{"formula": "hexagonal Zr₃Al₃C₅ (0001) on top of cubic AlSb (111)A, lattice match 2", "xc": "r2SCAN+rVV10", "remark": "this method failed a lab check: work of separation", "work of separation W_sep [J/m^2]": 1.52}
{"formula": "trigonal SnS₂ (0001) on top of cubic BN (110)", "xc": "r2SCAN+rVV10", "work of separation W_sep [J/m^2]": 0.281, "closest atomic contact across the interface [Å]": 3.33, "dipole potential step across the interface [eV]": 0.0469}
{"formula": "cubic Al (111) on top of monoclinic HfO₂ (101̄), lattice match 2", "xc": "r2SCAN+rVV10", "remark": "this method failed a lab check: work of separation", "work of separation W_sep [J/m^2]": 1.09}
{"formula": "Fm-3m NaCl(100) on I-42m Cu2ZnGeSe4(001)", "xc": "r2SCAN+rVV10", "work of separation W_sep [J/m^2]": 0.364, "closest atomic contact across the interface [Å]": 2.53, "dipole potential step across the interface [eV]": -0.742}
{"formula": "Fm-3m Ag(100) on Pnma TlF3(010)", "xc": "r2SCAN+rVV10", "remark": "this method failed a lab check: work of separation", "work of separation W_sep [J/m^2]": 1.56}
{"formula": "Fm-3m K2S(110) on R-3m RbHoSe2(10-14)", "xc": "r2SCAN+rVV10", "work of separation W_sep [J/m^2]": 0.429, "closest atomic contact across the interface [Å]": 2.76, "dipole potential step across the interface [eV]": -1.10}
{"formula": "Pnma CaTiO3(001) on Pbam Bi2Al4O9(010)", "xc": "r2SCAN+rVV10", "work of separation W_sep [J/m^2]": 0.446, "closest atomic contact across the interface [Å]": 2.40, "dipole potential step across the interface [eV]": 0.525}
{"formula": "R-3 CaSnO3(10-14) on P42/mnm SnO2(100), fit 2", "xc": "r2SCAN+rVV10", "work of separation W_sep [J/m^2]": 1.74, "closest atomic contact across the interface [Å]": 2.05, "dipole potential step across the interface [eV]": -1.03}
{"formula": "hexagonal TaS₂ (0001) on top of cubic NiSi₂ (111)", "xc": "r2SCAN+rVV10", "work of separation W_sep [J/m^2]": 0.875, "closest atomic contact across the interface [Å]": 2.39, "work function difference (TaS₂ minus NiSi₂) [eV]": 1.45}
{"formula": "hexagonal Ti₅Si₃ (101̄0) on top of cubic In₂O₃ (110)", "xc": "r2SCAN+rVV10", "remark": "this method failed a lab check: work of separation", "work of separation W_sep [J/m^2]": 4.08}
{"formula": "hexagonal C (0001) on top of cubic Cu (110), lattice match 4", "xc": "r2SCAN+rVV10", "work of separation W_sep [J/m^2]": 0.537, "closest atomic contact across the interface [Å]": 2.45, "work function difference (C minus Cu) [eV]": -0.0965}
{"formula": "P-3m1 TiSe2(0001) on Fm-3m Co2FeAl(111)", "xc": "r2SCAN+rVV10", "work of separation W_sep [J/m^2]": 1.72, "closest atomic contact across the interface [Å]": 2.31, "work function difference (TiSe₂ minus Co₂FeAl) [eV]": 1.39}
{"formula": "cubic Ar (100) on top of hexagonal Si₃N₄ (101̄0), lattice match 2", "xc": "r2SCAN+rVV10", "work of separation W_sep [J/m^2]": 0.170, "closest atomic contact across the interface [Å]": 3.36, "dipole potential step across the interface [eV]": -0.169}
{"formula": "Pmc21 AlGaN2(110) [wurtzite (10-10)] on R-3m RbNdO2(0001)", "xc": "r2SCAN+rVV10", "work of separation W_sep [J/m^2]": 0.261, "closest atomic contact across the interface [Å]": 3.23, "dipole potential step across the interface [eV]": 1.36}
{"formula": "cubic Pt (111) on top of orthorhombic YAlO₃ (110), lattice match 3", "xc": "r2SCAN+rVV10", "remark": "this method failed a lab check: work of separation", "work of separation W_sep [J/m^2]": 1.33}
{"formula": "P-3m1 MgBr2(0001) on P-3m1 Er2O2Se(0001)", "xc": "r2SCAN+rVV10", "work of separation W_sep [J/m^2]": 0.347, "closest atomic contact across the interface [Å]": 3.40, "dipole potential step across the interface [eV]": -0.704}